Simulation summary

Calculations on the band of the wag of CH2 bonded to C and O (the lower in wavenumber of 2 such; one mode per cell) at the reacting site after the step O-HfCl3* + glycol → O-HfCl2(OCH2CH2OH)* + HCl (earlier: HfCl4 binds at O-H and loses Cl as HCl) on hydroxylated (101) face of α-cristobalite SiO2 with 4.9 OH nm⁻² present as single silanols (1.6 nm² per periodic cell) with r²SCAN+rVV10 (remark: such values missed their lab check in r2SCAN+rVV10; the product may have lower forms) yield a harmonic frequency ω of 1376 cm-1. With r²SCAN+rVV10, we obtain for the band of the scissor of BH2 bonded to B and N (2 modes per cell) at the reacting site after the step N-H* + B2H6 → N-B2H5* + H2 on β-Si3N4(0001) (NH2: 6.0 nm⁻², NH: 6.0 nm⁻²) (1.5 nm² per periodic cell) (remark: such values missed their lab check in r2SCAN+rVV10; the product may have lower forms) an intensity-weighted centroid of the harmonic frequencies of 1189 cm-1 and a harmonic wavenumber after deuteration (H → D) of 899 cm-1.